Computed values

We ran r2SCAN on the (001) Co1 Ge1 Zr1 surface (Pnma, #62) (3.6 Å film) and found that its E_surf is 2.24 J/m². When the (100) Cl5 Cs2 Mo1 O1 surface (I4mm, #107) (14.3 Å film) is calculated with MACE-MPA-0 (machine-learned potential), the E_surf is 0.07 J/m².